Q: What does r²SCAN give for Ni2Pt5Zn (Pbam)?
A: The (ρλ)_max (worst transport axis) is 15.2 ×10⁻¹⁶ Ω m² and the spin polarisation of the current is 32 %.

Task: estimate the r²SCAN result for Y$_3$MgAg$_3$In$_2$ (No. 38).
Answer: (ρλ)_max (worst transport axis) 29.3 ×10⁻¹⁶ Ω m²

Task: estimate the r²SCAN result for ordered In$_{0.75}$Al$_{0.25}$ (No. 123).
Answer: (ρλ)_max (worst transport axis) 7.62 ×10⁻¹⁶ Ω m²

Q: What does r²SCAN give for Hf$_2$CrCo$_3$ (No. 166)?
A: The (ρλ)_max (worst transport axis) is 12.8 ×10⁻¹⁶ Ω m² and the spin polarisation of the current is 27 %.

Q: What does r²SCAN give for NbWPt14 (P4/mmm)?
A: The (ρλ)_max (worst transport axis) is 17.9 ×10⁻¹⁶ Ω m².

Task: estimate the r²SCAN result for Pd$_4$Cu$_3$Au$_2$ (No. 12).
Answer: (ρλ)_max (worst transport axis) 14.1 ×10⁻¹⁶ Ω m²

Q: What does r²SCAN give for BaCuGaGe$_2$ (No. 119)?
A: The (ρλ)_max (worst transport axis) is 44.1 ×10⁻¹⁶ Ω m².

Task: estimate the r²SCAN result for MgPt$_2$Ag (No. 123).
Answer: (ρλ)_max (worst transport axis) 11.0 ×10⁻¹⁶ Ω m²